Simulation summary

## Ir1 P3 Si3 (P21, #4)
HSE06 + spin-orbit coupling results
undoped Seebeck coefficient (best conducting, 900 K): -378 μV/K
undoped Seebeck coefficient (second, 900 K): -281 μV/K
undoped Seebeck coefficient (third, 900 K): -285 μV/K

## alpha′-gallium sesquisulfide (Cc, #9)
r²SCAN results
rms displacement along one axis at 298 K (Ga): 0.098 Å
rms displacement along one axis at 298 K (S): 0.102 Å